TiB [I41/amd] was studied in DFT (r2SCAN), where its net spin moment equals 0.0 Bohr magnetons per atom. orthorhombic CaN₄Nb₂Zr [Pnnm] was studied in DFT (r2SCAN), where its net spin moment equals 0.0 Bohr magnetons per atom. Within DFT (r2SCAN), AgMn2O4 [C2/c] is found to have a net spin moment of 0.0 Bohr magnetons per atom. Within DFT-PBE, tetragonal calcium sulfate (CaSO₄) [P4/nbm] is found to have a net spin moment of 0.0 Bohr magnetons per atom. Within DFT-PBE, hexagonal ordered Ta₀.₅Nb₀.₅B₂ [P6/mmm] is found to have a net spin moment of 0.0 Bohr magnetons per atom. tetragonal BaCl₄Tl₂ [I4/mmm] was studied in DFT-PBEsol, where its net spin moment equals 0.0 Bohr magnetons per atom. Within r²SCAN+rVV10, rhombohedral BiCdTe₃Tl [R3m] is found to have a net spin moment of 0.0 Bohr magnetons per atom. Within DFT (r2SCAN), hexagonal ILa₂Ni₂ [P6̄m2] is found to have a net spin moment of 0.0 Bohr magnetons per atom. monoclinic Cl₆Cs₂RbSc [P2₁/c] was studied in r²SCAN+rVV10, where its net spin moment equals 0.0 Bohr magnetons per atom. Within DFT (r2SCAN), orthorhombic calcium imide (CaNH) [Pnma] is found to have a net spin moment of 0.0 Bohr magnetons per atom. rhombohedral F₆Li₃Lu [R3] was studied in DFT (r2SCAN), where its net spin moment equals 0.0 Bohr magnetons per atom. tetragonal CrF₆Nb [I4/mmm] was studied in DFT-PBE, where its net spin moment equals 0.0 Bohr magnetons per atom. Within r²SCAN+U+rVV10, tetragonal Cl₆MnNaRb₂ [I4/mmm] is found to have a net spin moment of 0.4 Bohr magnetons per atom. Lu2Rh3Ge [P63/mmc] was studied in DFT (r2SCAN), where its net spin moment equals 0.0 Bohr magnetons per atom. orthorhombic Ba₂FeO₆Ti [Pmmm] was studied in r²SCAN+U, where its net spin moment equals 0.4 Bohr magnetons per atom. Within DFT (r2SCAN), Cs2GeBr2Cl2 [I4/mmm] is found to have a net spin moment of 0.0 Bohr magnetons per atom. K3Ag2CrTe3 [P4/nmm] was studied in DFT (r2SCAN), where its net spin moment equals 0.0 Bohr magnetons per atom. Within r²SCAN+rVV10, tetragonal AsNaZn [P4/nmm] is found to have a net spin moment of 0.0 Bohr magnetons per atom. Within DFT (r2SCAN), tetragonal ordered Ba₀.₅Ca₀.₅TaO₃ [P4/mmm] is found to have a net spin moment of 0.0 Bohr magnetons per atom. Within DFT-PBE, Li3Mg3Ge2Si [P-62m] is found to have a net spin moment of 0.0 Bohr magnetons per atom. Within DFT-PBE, tetragonal Rb₃Se₄Ta [P4̄2₁c] is found to have a net spin moment of 0.0 Bohr magnetons per atom. monoclinic rubidium hexabromostannate (Rb₂SnBr₆) [C2/m] was studied in vdW-DF3-opt2, where its net spin moment equals 0.0 Bohr magnetons per atom. Within r²SCAN+rVV10, triclinic C₄I₈O₄Os₃ [P1̄] is found to have a net spin moment of 0.0 Bohr magnetons per atom. Within DFT (r2SCAN), orthorhombic potassium triiodide (KI₃) [Amm2] is found to have a net spin moment of 0.0 Bohr magnetons per atom.